Computed values

According to hybrid DFT (HSE06), substitutional Zn on the Si site in beta-Si3N4 (charge 0, spin 1, about Cs symmetry, nucleus: Si with 4 N at 1.72 to 1.75 Å, 1.75 Å from the atom with the most spin, mean of 2 alike) (remark: the isotropic part lacks core polarization) has a ²⁹Si a_iso of 14.5 MHz and an anisotropic HF interaction constant b for ²⁹Si (defined by A∥ = a + 2b) of 0.11 MHz. At the hybrid DFT (HSE06) level, a substitutional In impurity paired with a substitutional In impurity in diamond cubic Si (charge -1, spin 1/2, about D3d symmetry, nucleus: Si with 4 Si at 2.34 to 2.37 Å, 3.71 Å from the atom with the most spin, mean of 6 alike) (remark: the isotropic part lacks core polarization) shows a ²⁹Si a_iso of -18.5 MHz and an anisotropic HF interaction constant b for ²⁹Si (defined by A∥ = a + 2b) of -2.92 MHz. At the PBEsol on HSE06 geometries level, interstitial N in 3C-SiC (F-43m) (3C polytype, charge +2, spin 1/2, about C2v symmetry, nucleus: Si with 4 C at 1.84 to 1.89 Å, 2.65 Å from the atom with the most spin, mean of 2 alike) (remark: the isotropic part lacks core polarization) shows a ²⁹Si a_iso of -49.5 MHz and an anisotropic HF interaction constant b for ²⁹Si (defined by A∥ = a + 2b) of -13.4 MHz.